When the (001) face of IrB (iridium monoboride) in Pnma, No. 62 (8.1-Å-thick slab) is calculated with r²SCAN, the vacuum work function is 4.99 eV. When a (101) film of ZrCo2Ni4 (about 11 Å thick (on the ordered crystal's own axes), with Pd for the outermost Ni) is calculated with HSE (remark: doubtful), the vacuum work function is 4.46 eV. When the (001) surface of Ag2CuIn4 in C2/m (10.8 Å film) is calculated with HSE12s, the vacuum work function is 3.97 eV. When an Ir2 Pd1 Sn4(10-11) slab in R-3m, No. 166 (10.8-Å-thick slab) is calculated with GGA-PBEsol, the vacuum work function is 4.35 eV. When a Cu3 Sn1(10-10) slab in P6_3/mmc, No. 194 (4.8-Å-thick slab) is calculated with r²SCAN, the vacuum work function is 4.40 eV. We ran HSE on a Mn1 Ni3(100) slab in I4/mmm, No. 139 (7.0-Å-thick slab) (remark: doubtful) and found that its vacuum work function is 4.19 eV. We ran AM05 on a (100) film of WAgCu (about 11 Å thick, with Ru for the outermost Ag) and found that its vacuum work function is 4.42 eV. We ran r²SCAN on a Ba1 In3 Sr2(110) slab in P4/mmm, No. 123 (8.6-Å-thick slab) and found that its vacuum work function is 3.14 eV. When a Co2 La6 N1(110) slab in C2/m, No. 12 (11.2-Å-thick slab) is calculated with r²SCAN, the vacuum work function is 2.49 eV. We ran GGA-PBEsol on an Au4 Pt1 Y5(110) slab in P4/mmm, No. 123 (5.0-Å-thick slab) and found that its vacuum work function is 3.30 eV. When a Mg1 Pd1 Zn1 Zr1(110) slab in F-43m, No. 216 (18.3-Å-thick slab) is calculated with TM, the vacuum work function is 3.94 eV. When an In2 Ir1(101) slab in I4/mcm, No. 140 (8.5-Å-thick slab) is calculated with r²SCAN, the vacuum work function is 4.51 eV. When the (100) surface of TiNb4Ge3 in I4/mcm (10.1 Å film) is calculated with GGA-PBEsol, the vacuum work function is 4.41 eV. When the (001) surface of SrNbO3 in Pnma (8.5 Å film) is calculated with HSE, the vacuum work function is 2.70 eV. When a (11-20) surface slab of Ir1 La1 Zn1 (≈11 Å thick, Ir → Pt substitution at the outermost Ir sites) is calculated with GGA-PBEsol, the vacuum work function is 3.50 eV. We ran GGA-PBEsol on the (11-20) surface of Nb4SnC2P in P-6m2 (6.5 Å film) and found that its vacuum work function is 4.01 eV. When the (110) surface of Hf3Fe2Cu in P4/mmm (4.4 Å film) is calculated with HSE, the vacuum work function is 3.83 eV. We ran GGA-PBEsol on a Bi1 Ge2 Hf1 O8(100) slab in I-4m2, No. 119 (3.4-Å-thick slab) (remark: doubtful) and found that its vacuum work function is 7.08 eV. We ran BLYP on an Ir2 Si2 Sr1(100) slab in I4/mmm, No. 139 (4.1-Å-thick slab) and found that its vacuum work function is 3.26 eV. When F at the O position (F_{O}) in a sheet of GeO (germanous oxide) (1 in every 16 substituted) is calculated with GGA-PBEsol (remark: doubtful), the vacuum work function is 4.27 eV. When a Pd1 Ta3(100) slab in Cmmm, No. 65 (10.3-Å-thick slab) is calculated with HSE, the vacuum work function is 4.02 eV. We ran HSE12s on a Ba1 Cu2 Si1(10-10) slab in P6_3/mmc, No. 194 (10.7-Å-thick slab) and found that its vacuum work function is 2.71 eV. We ran mBEEF on the (10-10) face of LiInSe2 (lithium selenoindate) in R-3m, No. 166 (9.0-Å-thick slab) and found that its vacuum work function is 5.66 eV. We ran GGA-PBEsol on an As1 La2 Pd1(001) slab in Cmcm, No. 63 (4.4-Å-thick slab) and found that its vacuum work function is 2.88 eV. When an Ag1 Hf1 Zn1(001) slab in P4/nmm, No. 129 (10.7-Å-thick slab) is calculated with r²SCAN, the vacuum work function is 4.26 eV. When the (10-11) surface of Eu in P63/mmc (11.6 Å film) is calculated with PBEsol+U, the vacuum work function is 2.70 eV. Experimentally, Eu (bcc, Im-3m) has a work function of 2.5 eV. When an Al3 Co2(10-11) slab in R-3m, No. 166 (4.7-Å-thick slab) is calculated with HSE12, the vacuum work function is 4.13 eV. We ran GAM on the (100) surface of YScCu in P4/nmm (11.1 Å film) and found that its vacuum work function is 2.78 eV. When a Ga2 Ge4 Ir4 Sr1(001) slab in I-42m, No. 121 (13.4-Å-thick slab) is calculated with r²SCAN, the vacuum work function is 4.73 eV. When an Ag1 Mg4 Pd1 Pt2(11-20) slab in R-3m, No. 166 (6.7-Å-thick slab) is calculated with r²SCAN, the vacuum work function is 4.14 eV. We ran r²SCAN on an As1 Pd1 S1(001) slab in P2_13, No. 198 (5.9-Å-thick slab) and found that its vacuum work function is 5.17 eV. We ran r²SCAN on a Pd4 Pt5(010) slab in Immm, No. 71 (16.5-Å-thick slab) and found that its vacuum work function is 5.15 eV.